Simulation summary

compound, space group, case, functional, remark, EA [eV]
RbPbTlBr6(11-20) surface, P312, thickness t = 7.5 Å, DFT-PBEsol, -, 4.8
WTe2, P-6m2, "2D form, 2 layers thick", DFT-r2SCAN, -, 3.7
Mg3H4Si2O9, P31m, "sheet, 1 layer", rVV10, doubtful, 1.2
ordered In0.2Al0.8Sb(1 0 0) surface, I-4m2, thickness t = 4.4 Å, WC, -, 3.6